First-principles data

At the PBEsol level, HfZrTi2O8 (P21) (2 + 2 superlattice) shows a volume of 11.2 Å³/atom.
At the LDA level, Pb2Cd2Se2TeS (Pm) (1 + 1 superlattice) shows a volume of 25.3 Å³/atom.